Simulation summary

MN12-SX gives AuCaAs in P-6m2 (+4.5% uniaxial strain along [1-100], other dimensions held) a computed VBM–CBM gap of 0.00 eV.
HSE06 gives W2GeSi3 in C2 a computed VBM–CBM gap of 0.00 eV.
HSE06+D3 gives ScLuSe2BrCl in Pmm2 a computed VBM–CBM gap of 2.53 eV.
HSE06 gives ZnBeGe2As4 in I-4 (+0.5% uniaxial strain along [110]) a computed VBM–CBM gap of 1.27 eV.
LDA gives CuAu in P-6m2 a computed VBM–CBM gap of 0.00 eV.
r²SCAN+D3(BJ) predicts that rock-salt cadmium selenide (+1% biaxial strain in the (001) plane) has a computed VBM–CBM gap of 0.00 eV. Experimentally, CdSe (phase not stated) has a band gap of 1.7 eV (n-type electrode).
HSE06 predicts that La4SiSeS2 in P2/m has a computed VBM–CBM gap of 0.00 eV.
mBJ gives TaLaBa2O6 in R-3 (+2.4% uniaxial strain along [1-100], other dimensions held) a computed VBM–CBM gap of 4.78 eV.
GLLB-SC gives MoYN3 in Ama2 a computed VBM–CBM gap of 2.14 eV.
rSCAN predicts that Ag3CuNb2 in P-6m2 has a computed VBM–CBM gap of 0.00 eV.
sX-LDA gives InZnAuBa in R3m a computed VBM–CBM gap of 0.00 eV.
optB88-vdW gives Ga4C3 in R-3m (+0.8% biaxial strain in the (0001) plane) a computed VBM–CBM gap of 0.22 eV.
TPSSh gives GaAlN2 in R-3m (at 3 GPa) a computed VBM–CBM gap of 3.49 eV.
r²SCAN predicts that Sn3Ge4C in P3m1 (+1% uniaxial strain along [0001]) has a computed VBM–CBM gap of 0.00 eV.
HSE06 gives CuNaSc2O4 in R-3m (2 + 2 superlattice) a computed VBM–CBM gap of 1.67 eV.
WC predicts that SnSi6C in Pm (-2.25% biaxial strain in the (100) plane) has a computed VBM–CBM gap of 0.00 eV.